Calculated properties

splitting of Ru(C₂H₅)(CO)₂* into co-products Ru(C₂H₅)(CO)* and CO* on the (0001) face of ruthenium by harmonic transition-state theory on RPBE//rev-vdW-DF2 => log10 of the forward rate constant in s⁻¹ (200 °C) 9.4, log10 of the forward rate constant in s⁻¹ (300 °C) 9.9, log10 of the forward rate constant in s⁻¹ (400 °C) 10.3, log10 of the backward rate constant in s⁻¹ (300 °C, per site at unit coverages) 8.7
a-In–Ga–Zn–O with cation ratio In:Ga:Zn = 3:1:1, Ga atom (bonded to 4 O at 1.80 to 1.91 Å), defect-free quenched configuration #1 by HSE06 on r2SCAN geometries (remark: such values missed their lab check; a learned potential made the glass) => quadrupole coupling C_Q of ⁷¹Ga 19.7 MHz
O vacancy holding two H in amorphous In-Ga-Zn oxide (In:Ga:Zn = 3:1:2), sample of 7 electron-trapping sites, Fermi energy at the conduction band edge by HSE06 hybrid DFT (remark: a learned potential made the glass; not checked against measurements) => share of sites whose stable charge is +2 100 %
Σ7 (21-30) twin boundary in WC-type WC by LAK + Landauer transport (remark: the same calculation in r2SCAN missed its lab check on pure metals' clean boundaries) => specific resistance 15.7 fΩ m², mean electron reflection probability 76.1 %, Landauer conductance per area 0.04837 ×10¹⁵ S/m²